r2SCAN with HSE06 band edges gives substitutional Sn on the Se site in cubic ordered Mg0.25Zn0.75Se [P-43m, no. 215] (alloy with an ordered atomic arrangement) (remark: such peaks were too low in GaN) a luminescence band maximum for radiative capture of an electron by the defect with charge +1 of 0.57 eV.
LDA predicts that wurtzite CaO with 1 Zn for Ca in 16 formula units (stress-free) (remark: not checked against measurements; the wurtzite cell's phonons weren't tested) has a ΔE vs. the rock-salt structure of 198.1 meV per formula unit.